SnMgCs$_{2}$Te$_{4}$ in I$\bar{4}$2m
functional: perturbation theory (r²SCAN)
ion-clamped dielectric constant passed to AMSET: 5.4

Be2Sn2AsP3 in C2
functional: perturbation theory (r²SCAN)
ion-clamped dielectric constant passed to AMSET: 10.2

GaInCu$_{2}$SeS$_{3}$ in P1
functional: perturbation theory (r²SCAN)
ion-clamped dielectric constant passed to AMSET: 8.4

SrSbO$_{2}$Cl in Cmcm
functional: perturbation theory (r²SCAN)
ion-clamped dielectric constant passed to AMSET: 3.9

InZn$_{2}$AgS$_{4}$ in I$\bar{4}$2m
functional: perturbation theory (r²SCAN)
ion-clamped dielectric constant passed to AMSET: 6.0

ZnLiCsS$_{2}$ in I$\bar{4}$m2
functional: perturbation theory (r²SCAN)
ion-clamped dielectric constant passed to AMSET: 4.2

CuIn3P2S2 in Fmm2, temperature: 600, bands: hse06, carriers: electrons, doping: 19
functional: perturbation theory (r²SCAN)
ion-clamped dielectric constant passed to AMSET: 9.7

ordered Ge$_{0.5}$Si$_{0.5}$S$_{2}$ in I$\bar{4}$
functional: perturbation theory (r²SCAN)
ion-clamped dielectric constant passed to AMSET: 5.2

CdBi$_{2}$O$_{2}$Se$_{2}$ in P4$_{2}$/nmc
functional: perturbation theory (r²SCAN)
ion-clamped dielectric constant passed to AMSET: 9.2

chalcopyrite ZnGeAs2 in I-42d, temperature: 600, bands: hse06, carriers: electrons, doping: 19
functional: perturbation theory (r²SCAN)
ion-clamped dielectric constant passed to AMSET: 13.5

SnSi$_{2}$Te$_{6}$ in C2/c
functional: perturbation theory (r²SCAN)
ion-clamped dielectric constant passed to AMSET: 10.0

KLiTe in P4/nmm
functional: perturbation theory (r²SCAN)
ion-clamped dielectric constant passed to AMSET: 4.1

ScY$_{2}$N$_{3}$ in P$\bar{3}$m1
functional: perturbation theory (r²SCAN)
ion-clamped dielectric constant passed to AMSET: 10.0

V$_{2}$BaO$_{6}$ in Pbcn
functional: perturbation theory (r²SCAN)
ion-clamped dielectric constant passed to AMSET: 4.7

Rb$_{2}$SeS$_{2}$ in Cmc2$_{1}$
functional: perturbation theory (r²SCAN)
ion-clamped dielectric constant passed to AMSET: 4.2

I-WCu$_{2}$Se$_{4}$
functional: perturbation theory (r²SCAN)
ion-clamped dielectric constant passed to AMSET: 7.3

In$_{2}$BaAs$_{2}$ in P2/m
functional: perturbation theory (r²SCAN)
ion-clamped dielectric constant passed to AMSET: 12.1

ordered MoTe$_{1.5}$Se$_{0.5}$ in P3m1
functional: perturbation theory (r²SCAN)
ion-clamped dielectric constant passed to AMSET: 15.1

Mo$_{3}$La$_{2}$O$_{12}$ in C2/c
functional: perturbation theory (r²SCAN+U)
ion-clamped dielectric constant passed to AMSET: 3.8

half-Heusler AlLiSi
functional: perturbation theory (r²SCAN)
ion-clamped dielectric constant passed to AMSET: 13.3

sulvanite-type Cu3TaS4 in P-43m
functional: perturbation theory (r²SCAN)
ion-clamped dielectric constant passed to AMSET: 5.8

SrW2O6 in C2/m
functional: perturbation theory (r²SCAN)
ion-clamped dielectric constant passed to AMSET: 4.7

ordered Cd$_{0.25}$Zn$_{0.75}$S in P$\bar{4}$3m
functional: perturbation theory (r²SCAN)
ion-clamped dielectric constant passed to AMSET: 5.5

wurtzite-stannite ZnCu$_{2}$SiSe$_{4}$
functional: perturbation theory (r²SCAN)
ion-clamped dielectric constant passed to AMSET: 8.0